Calculated properties

[rev-vdW-DF2] SiF2 adsorbed on RhSi(011) (MnP type, b < a < c setting) with Si termination (remark: this method missed its lab check on binding energies): free energy of adsorption with harmonic vibrational contributions at 200 °C and 10 Pa = -1.17 eV, free energy of adsorption with harmonic vibrational contributions at 300 °C and 10 Pa = -0.92 eV, free energy of adsorption with harmonic vibrational contributions at 400 °C and 10 Pa = -0.67 eV
[rev-vdW-DF2] SiI4 adsorbed on Si-terminated C49-TiSi2(021) (axes a < c < b) (remark: this method missed its lab check on binding energies; some starts fell apart, so it may be short-lived): free energy of adsorption with harmonic vibrational contributions at 200 °C and 10 Pa = 0.69 eV, free energy of adsorption with harmonic vibrational contributions at 300 °C and 10 Pa = 0.95 eV, free energy of adsorption with harmonic vibrational contributions at 400 °C and 10 Pa = 1.21 eV
[rev-vdW-DF2] Ir(211) with adsorbed H2O (remark: this method missed its lab check on binding energies): free energy of adsorption with harmonic vibrational contributions at 200 °C and 10 Pa = 0.33 eV, free energy of adsorption with harmonic vibrational contributions at 300 °C and 10 Pa = 0.54 eV, free energy of adsorption with harmonic vibrational contributions at 400 °C and 10 Pa = 0.74 eV
[r2SCAN+rVV10//rev-vdW-DF2] C6H6 adsorbed on Si-terminated TiSi(210) (axes b < c < a) (remark: the same calculation in rev-vdW-DF2 missed its lab check on binding energies): free energy of adsorption with harmonic vibrational contributions at 200 °C and 10 Pa = 0.44 eV, free energy of adsorption with harmonic vibrational contributions at 300 °C and 10 Pa = 0.66 eV, free energy of adsorption with harmonic vibrational contributions at 400 °C and 10 Pa = 0.88 eV
[optB88-vdW//rev-vdW-DF2] CH3Cl adsorbed on the (10-12) facet of TaSi2 with Si as the terminating layer (remark: the same calculation in rev-vdW-DF2 missed its lab check on binding energies): free energy of adsorption with harmonic vibrational contributions at 200 °C and 10 Pa = 0.75 eV, free energy of adsorption with harmonic vibrational contributions at 300 °C and 10 Pa = 0.97 eV, free energy of adsorption with harmonic vibrational contributions at 400 °C and 10 Pa = 1.19 eV
[r2SCAN+rVV10//rev-vdW-DF2] W(110) with adsorbed SiF4 (remark: the same calculation in rev-vdW-DF2 missed its lab check on binding energies): free energy of adsorption with harmonic vibrational contributions at 200 °C and 10 Pa = 0.75 eV, free energy of adsorption with harmonic vibrational contributions at 300 °C and 10 Pa = 0.95 eV, free energy of adsorption with harmonic vibrational contributions at 400 °C and 10 Pa = 1.16 eV
[rev-vdW-DF2] Al(N(CH3)2)2Cl adsorbed on the Al-terminated Al3Ti(110) surface (remark: this method missed its lab check on binding energies): free energy of adsorption with harmonic vibrational contributions at 200 °C and 10 Pa = -1.24 eV, free energy of adsorption with harmonic vibrational contributions at 300 °C and 10 Pa = -0.92 eV, free energy of adsorption with harmonic vibrational contributions at 400 °C and 10 Pa = -0.61 eV
[rev-vdW-DF2] Mo(PhEt)2 adsorbed on Mo(111), PhEt: ethylbenzene (remark: this method missed its lab check on binding energies; some starts fell apart, so it may be short-lived): free energy of adsorption with harmonic vibrational contributions at 200 °C and 10 Pa = -0.86 eV, free energy of adsorption with harmonic vibrational contributions at 300 °C and 10 Pa = -0.58 eV, free energy of adsorption with harmonic vibrational contributions at 400 °C and 10 Pa = -0.30 eV
[r2SCAN+rVV10//rev-vdW-DF2] NiCp(NO) adsorbed on Ni/Si-terminated NiSi(111) (remark: the same calculation in rev-vdW-DF2 missed its lab check on binding energies): free energy of adsorption with harmonic vibrational contributions at 200 °C and 10 Pa = -1.93 eV, free energy of adsorption with harmonic vibrational contributions at 300 °C and 10 Pa = -1.66 eV, free energy of adsorption with harmonic vibrational contributions at 400 °C and 10 Pa = -1.38 eV
[rev-vdW-DF2] SiH4 on Si-terminated hexagonal MoSi2(10-11) (remark: this method missed its lab check on binding energies): free energy of adsorption with harmonic vibrational contributions at 200 °C and 10 Pa = 0.68 eV, free energy of adsorption with harmonic vibrational contributions at 300 °C and 10 Pa = 0.85 eV, free energy of adsorption with harmonic vibrational contributions at 400 °C and 10 Pa = 1.02 eV
[rev-vdW-DF2] WBr5 adsorbed on Si-terminated tetragonal WSi2(112) (remark: this method missed its lab check on binding energies): free energy of adsorption with harmonic vibrational contributions at 200 °C and 10 Pa = -1.95 eV, free energy of adsorption with harmonic vibrational contributions at 300 °C and 10 Pa = -1.66 eV, free energy of adsorption with harmonic vibrational contributions at 400 °C and 10 Pa = -1.37 eV
[rev-vdW-DF2] Sc(acac)3 adsorbed on Al/Sc-terminated Al3Sc(111), acac: acetylacetonate (remark: this method missed its lab check on binding energies): free energy of adsorption with harmonic vibrational contributions at 200 °C and 10 Pa = -1.17 eV, free energy of adsorption with harmonic vibrational contributions at 300 °C and 10 Pa = -0.79 eV, free energy of adsorption with harmonic vibrational contributions at 400 °C and 10 Pa = -0.42 eV